First-principles data

formula; space group; system; theory; remark; result
amorphous In-Ga-Zn oxide (In:Ga:Zn = 4:2:3); -; "In atom (bonded to 6 O; 2.60 Å from the defect) at interstitial H (charge -1; as a hydroxyl; nearest metals In at 2.6 Å, In at 2.8 Å, Zn at 2.8 Å, In at 2.9 Å and Zn at 3.0 Å)"; HSE06 on r2SCAN geometries; "such values missed their lab check, which had only other elements; a learned potential made the glass; it may ionize in a larger cell; metals trap two of the electrons, and in HSE06 such forms are almost never as stable as charge +1"; ¹¹⁵In nuclear quadrupole coupling constant (C_Q) 204 MHz
zincblende gallium arsenide; F-43m, no. 216; substitutional Sc on the Ga site, neutral, 1e20 defects/cm³; r2SCAN + T-matrix and Boltzmann transport; this method missed its lab check; "lattice thermal conductivity at 300 K with a boundary scattering length of 20 nm 5.94 W m⁻¹ K⁻¹; lattice thermal conductivity at 300 K with a boundary scattering length of 100 nm 11.5 W m⁻¹ K⁻¹; lattice thermal conductivity at 300 K with a boundary scattering length of 1000 nm 18.8 W m⁻¹ K⁻¹"
substitutional Ti on an In site with added H near the amorphous Al2O3/amorphous In3GaZn2O8 interface; -; 2.3 Å into the amorphous In3GaZn2O8 from interface 1; r²SCAN; "one site in one model; not checked against measurements"; passivation reaction energy at the midgap Fermi level of amorphous In3GaZn2O8, chemical potential set by H2 molecules (negative if exothermic) -1.50 eV
Ru(10-15) with adsorbed RuO(OH); -; -; rev-vdW-DF2; this method missed its lab check; ΔEf (vs. Ru(s), H2O(g), H2(g)) -0.90 eV
RuAl; Pm-3m; step along [001] on the (110) surface, unreconstructed, one layer high, from the vicinal (430) surface with terraces 14.7 Å wide, second lowest-energy edge termination in PBEsol at midway chemical potentials, whose least coordinated atom is Ru with 8 neighbours, with 0.5 fewer Al atoms per period than the crystal and its terraces would have; LDA on rescaled PBEsol geometries; "the same calculation in r2SCAN+rVV10 missed its lab check; the unreconstructed terrace may be unstable against steps"; "formation energy per step period at the center of the chemical potential range bounded by the pure elements 1375 meV; step line energy at the midpoint of the chemical potential range bounded by the pure elements 464.2 meV/Å; ruthenium-rich step-edge formation energy per repeat (μ_Ru at its pure-element value) 1060 meV; aluminum-rich step-edge formation energy per repeat (μ_Al at its pure-element value) 1689 meV"
indium zinc oxide (amorphous, 5 In per 1 Zn); -; O atom (bonded to 4 In and 1 Zn at 2.12 to 2.41 Å), defect-free, quenched sample 1; LAK on r2SCAN geometries; "such values missed their lab check; a learned potential made the glass; the sign means little, as η is near 1"; ¹⁷O quadrupolar coupling constant C_Q -1.20 MHz
the aqueous equilibrium [Ga(C2O4)(H2O)4]⁺ ⇌ [Ga(C2O4)(OH)(H2O)3] + H⁺; -; ligand, in any protonation state: oxalate; PBE0-D3(BJ)/SMD//B3LYP-D4 with no outer waters and a literature proton hydration energy; "the same calculation in ωB97M-V/SMD missed its lab check; the method's mean absolute error on like measurements is 4.1 log units"; acid dissociation constant (pKa) at 25 °C 0.7
the gas-phase dissociative electron attachment e⁻ + SnCl3(OCH2CF3) → SnCl2(OCH2CF3)⁻ + Cl; -; -; r2SCAN-D4//ωB97X-D3(BJ); not checked against measurements; 0 K thermochemical limit for the reaction -0.58 eV
hydroxylated monoclinic ZrO2(-111) with 4.5 bridging OH/nm²; -; reaction O-H* + Zr(NEtMe)4 → O-Zr(NEtMe)3* + HNEtMe (first ligand exchange), 1.33 nm² cell; ωB97M-V//r2SCAN+rVV10; "r2SCAN+rVV10 missed its lab check on barriers; crowded by its periodic images"; "activation barrier from the adsorbed state 0.53 eV; saddle-point energy relative to the separated reactants -2.14 eV; Eb,rev referenced to the adsorbed products 1.15 eV"
Sc vacancy on Al-terminated L12 Al3Sc(110); -; ideal cut, lowest-energy termination; PBEsol + transition-state theory with r2SCAN vibrations; "the same calculation in r2SCAN missed its lab check on pure metals' adatoms; a lower path may exist"; "log10 of the surface-defect hopping diffusivity in cm²/s at 300 °C, parallel to [001] -18.2; decimal logarithm of the thickness-weighted surface mass diffusivity δD in cm³/s at 100 °C, [001] direction, in the stoichiometric crystal -49.4; decimal logarithm of the thickness-weighted surface mass diffusivity δD in cm³/s at 300 °C, [001] direction, in the stoichiometric crystal -34.5; decimal logarithm of the thickness-weighted surface mass diffusivity δD in cm³/s at 400 °C, [001] direction, in the stoichiometric crystal -30.4"
the gas-phase dissociation Ni(CO)2(thf) → Ni(CO)(thf) + CO; -; thf: tetrahydrofuran; B2GP-PLYP-D3(BJ)//ωB97X-D3(BJ); not checked against measurements; dissociation energy at 0 K 1.55 eV
gaseous AlMe2(NMe2); -; name: (dimethylamido)dimethylaluminium; binary-encounter-Bethe (BEB) theory on Hartree-Fock orbitals with an ωB97M-V threshold; not checked against measurements; "peak value of the total electron ionisation cross-section Q_ion 16.9 Å²; electron impact energy at maximum σ_ion 72 eV"